reaction Ru(cymene)(chd)* → Ru(cyclo[CH2CHCHCHCHCH])(cymene)* + H* on Ru(0001) precovered with 5.7 CO per nm², 1.59 nm² cell, chd: 1,3-cyclohexadiene, cymene: p-cymene by r2SCAN+rVV10//rev-vdW-DF2 (remark: the same calculation in rev-vdW-DF2 missed its lab check on clean surfaces' barriers; any barrier to entering the layer is left out) -> ETS − E(gas-phase reactant) -1.75 eV